lanthanum yttrium telluride LaY₂Te₄ in Cmcm, (023) face
functional: r2SCAN+rVV10
electron work function: 3.87 eV

intermetallic LiAcBi in P6̄m2
functional: r2SCAN+rVV10
maximum local moment m_max: 0.25 μB
saturation magnetic polarisation J_s: 0.12 T
unsigned degree of spin polarisation at E_F: 43 %

Mg₆SiO₈ in Fm3̄m
functional: harmonic phonons in HSE06 (as a correction to r2SCAN's)
average phonon frequency (HSE06): 437 cm^-1
harmonic ZPVE at the HSE06 level: 81.2 meV/atom
lowest HSE06 vibrational wavenumber among modes doubling the primitive unit cell (imaginary modes listed as negative): 152.4 cm^-1
upper limit of the phonon spectrum calculated with HSE06: 810 cm^-1

EuDyCuS3 in Pnma
functional: r2SCAN+rVV10
modulus of rigidity: 39 GPa
Young's modulus E: 97 GPa

niobium nitride Nb₃N₂ in Immm
functional: rev-vdW-DF2
formation energy: -1.09 eV/atom

barium lanthanum oxide Ba₅LaO₆ in C2/m
functional: r2SCAN
calculated density: 6.25 g/cm3
energy above the lowest-energy combination of other phases: 8 meV/atom
atomization energy per atom: 5.43 eV/atom
electronic DOS g(E_F): 0.18 per eV per atom

(112)-oriented intermetallic SrIrIn₅ surface in P4/mmm
functional: r2SCAN
surface energy γ: 0.76 J/m^2

silver mercury aluminum sulfide AgHg₂AlS₄ in I4̄2m
functional: r2SCAN
electronic dielectric permittivity ε_el (r2SCAN meta-GGA): 6.97

GeVO₂ in R3̄m
functional: r2SCAN
modulus of rigidity: 64 GPa
Young's modulus E: 166 GPa

chalcopyrite magnesium germanium arsenide
functional: phonons at Γ and the response to a field (r2SCAN)
static relative permittivity supplied to AMSET: 12.1
effective PO phonon energy ħω_PO: 37 meV

monoclinic ZrO2 in P21/c
functional: HSE06
Δn at 248 nm (HSE06 bands): 0.149
HSE06 refractive index at 248 nm: 2.38

magnesium mercury cadmium sulfide MgHgCd₂S₄ in I4̄2m, (101) face
functional: r2SCAN
surface energy γ: 0.60 J/m^2

(310)-oriented ordered CdSe₀.₂S₀.₈ surface in I4̄
functional: r2SCAN+rVV10
surface energy γ: 0.70 J/m^2

NiV₂O₆ (nickel metavanadate) in C2/c
functional: r2SCAN+U
MFP above which phonons contribute half of κ_L at room temperature from the Boltzmann transport equation with r²SCAN+U: 5.5 nm
4-phonon to total scattering rate ratio τ_4ph⁻¹/τ_tot⁻¹ for heat-carrying modes (phonon BTE, r2SCAN+U, 300 K): 27.0 %

lithium copper aluminum sulfide LiCuAl₂S₄ in I4̄
functional: HSE06
calculated band-gap energy: 3.63 eV

Hf4CuN2 in Cmcm
functional: r2SCAN
modulus of rigidity: 120 GPa
Young's modulus E: 300 GPa

strontium cadmium oxide SrCd₃O₄ in Imm2, temperature: 300, mass of: Sr, mass: 40.1
functional: Boltzmann equation in r2SCAN, with Sr's mass set to 40.1
relative coherence contribution to the lattice thermal conductivity at room temperature (BTE, r2SCAN, one element's mass changed): 6.52 %
four-phonon contribution to the total scattering rate of heat-carrying phonons at room temperature with one element's mass modified (BTE, r2SCAN): 15.0 %
mean free path above which phonons carry half of the heat at room temperature (Boltzmann transport equation, r²SCAN, altered mass for one element): 36.1 nm
BTE-calculated LTC along the a axis at room temperature using r2SCAN with one element assigned a different mass: 3.88 W m⁻¹ K⁻¹
b-axis lattice thermal conductivity at room temperature (BTE, r2SCAN) with the atomic mass of one element changed: 7.76 W m⁻¹ K⁻¹
κ_L along c at room temperature (r2SCAN BTE, mass of one atomic species changed): 3.19 W m⁻¹ K⁻¹

gallium vanadium oxide GaVO₃ in P6₃/mmc
functional: r2SCAN+DMFT at 600 K with no U on the anions, paramagnetic, at long wavelengths
zero-frequency electronic refractive index n(0) within DMFT: 2.15

Zn4BeS5 in I-4m2
functional: r2SCAN
highest principal lattice thermal conductivity (LTC) at room temperature from an r2SCAN phonon BTE calculation: 21.52 W m⁻¹ K⁻¹

Zn2SnGeP4 in I-4
functional: r2SCAN
lattice thermal conductivity κ_a at room temperature from r2SCAN BTE calculations: 32.77 W m⁻¹ K⁻¹
b-axis lattice thermal conductivity at room temperature from the Boltzmann transport equation with r2SCAN: 32.77 W m⁻¹ K⁻¹
c-axis lattice thermal conductivity at room temperature from the Boltzmann transport equation with r2SCAN: 32.04 W m⁻¹ K⁻¹
cutoff MFP giving half of the total lattice thermal conductivity at room temperature by the BTE with the r2SCAN meta-GGA: 437.6 nm
isotopically pure average lattice thermal conductivity at room temperature (r2SCAN, BTE): 35.61 W m⁻¹ K⁻¹
four-phonon scattering rate of heat-carrying phonons normalized to their total rate at room temperature (Boltzmann equation, r2SCAN functional): 9.5 %

KTiPSe₅ in C2/m
functional: HSE06
calculated band-gap energy: 1.64 eV

PaZnGa in P63/mmc, (11-24) surface
functional: r2SCAN
surface energy γ: 1.46 J/m^2

iron vanadium oxide FeV₂O₆ in C2/c
functional: HSE06, on the structure from r2SCAN+U
ion-clamped dielectric constant: 4.30

SrSn3S4 in Pm
functional: r2SCAN
modulus of rigidity: 22 GPa
Young's modulus E: 55 GPa

CuAlSeS in I212121, temperature: 300, mass of: Al, mass: 69.7
functional: Boltzmann equation in r2SCAN, with Al's mass set to 69.7
relative coherence contribution to the lattice thermal conductivity at room temperature (BTE, r2SCAN, one element's mass changed): 2.09 %
four-phonon contribution to the total scattering rate of heat-carrying phonons at room temperature with one element's mass modified (BTE, r2SCAN): 14.0 %
mean free path above which phonons carry half of the heat at room temperature (Boltzmann transport equation, r²SCAN, altered mass for one element): 150.0 nm
BTE-calculated LTC along the a axis at room temperature using r2SCAN with one element assigned a different mass: 6.25 W m⁻¹ K⁻¹
b-axis lattice thermal conductivity at room temperature (BTE, r2SCAN) with the atomic mass of one element changed: 5.73 W m⁻¹ K⁻¹
κ_L along c at room temperature (r2SCAN BTE, mass of one atomic species changed): 6.23 W m⁻¹ K⁻¹

potassium palladium selenide K₂Pd₃Se₄ in Fddd, temperature: 600, doping: 19
functional: r2SCAN with spin-orbit coupling
electron conductivity effective mass at 600 K and a carrier concentration of 10¹⁹ cm⁻³: 0.94 mₑ
maximum n-type power factor at 600 K (τ = 10 fs): 31.0 μW/(cm K²)
n-type PF_max (best axis, 600 K, τ = 10 fs): 42.9 μW/(cm K²)
hole conductivity effective mass at 600 K and a carrier concentration of 10¹⁹ cm⁻³: 2.82 mₑ
maximum p-type power factor at 600 K (τ = 10 fs): 14.6 μW/(cm K²)
doping-optimized p-type power factor along the most favorable axis at 600 K for a 10 fs scattering time: 25.3 μW/(cm K²)

Al5Sb3Te3 in Cm, (13-3) surface
functional: r2SCAN
remark: may be polar
surface energy γ: 0.57 J/m^2

niobium vanadium boride NbV₂B₄ in Immm
functional: r2SCAN
lowest principal value of ρ_e-ph at room temperature from r2SCAN with any correction for spin-orbit interaction: 11.27 μΩ-cm

barium copper oxide BaCu₂O₂ in I4₁/amd
functional: a thermal average over PBEsol's bands (fitted to HSE06's)
n-type conductivity effective mass from HSE06 bands: 0.389 mₑ

actinium hafnium nitride AcHf₂N₃ in Immm
functional: r2SCAN
calculated density: 11.68 g/cm3
energy above the lowest-energy combination of other phases: -5 meV/atom
atomization energy per atom: 6.82 eV/atom
electronic DOS g(E_F): 0.28 per eV per atom

Ag2CdSnSe3S in Pc, temperature: 300
functional: HSE06
c-axis lattice thermal conductivity at room temperature from the Boltzmann transport equation with HSE06: 1.11 W m⁻¹ K⁻¹

Cu2CdGeSeS3 in Cm
functional: MPB, on r2SCAN with the gap of HSE06
min. pitch of two adjacent waveguides operating at 1550 nm: 1317 nm